Computed values

r²SCAN gives a SnTi$_{8}$Ca$_{7}$O$_{24}$(101) slab (space group I-4m2) a surface energy per unit area of 1.09 J m-2.